DFT results

Calculations on pyrochlore Lu2Pt2O7 (biaxially strained by -3.6% in the (111) plane) with HSE yield an E_onset (α = 10 μm⁻¹) of 4.449 eV, a reflectance (589 nm) of 17.86 %, an optical constant n at 589 nm of 2.464, a k (589 nm) of 0.000, an optical constant n at 193 nm of 2.210 and a k (193 nm) of 1.443.
With r²SCAN, we obtain for orthorhombic SrCuO2 (ε = -3.6% along [001], all other strain components zero) a D(E) averaged from about 0.2 eV below to about 0.2 eV above EF of 0.168 states/eV per atom, an elastic strain energy of 15.66 meV/atom and a uniaxial normal stress (compression negative) of -9.855 GPa.
Calculations on Sn3TiTeSe7 (Cm, monoclinic) with rev-vdW-DF2 yield a computed band-gap energy of 0.00 eV.
Calculations on Sn3SiO8 (I-42m) with GGA-PBEsol yield a computed Eg^dir of 1.327 eV.
Calculations on CuWS4 (P2/c) (at 2 GPa) with r2SCAN+SOC yield a volume per atom of 17.9 Å³ per atom.
Calculations on HgAlInS2Te2 (C2, monoclinic) with PET-MAD-S 1.6 (machine-learned potential) yield a bulk elastic modulus of 32 GPa.
With WC, we obtain for AuAl8 (I4/mmm, tetragonal) a D(E) averaged from about 0.2 eV below to about 0.2 eV above EF of 0.330 states/eV per atom.
With GGA-PBEsol, we obtain for Mn5Co (Amm2, orthorhombic) a volume per atom of 10.2 Å³ per atom.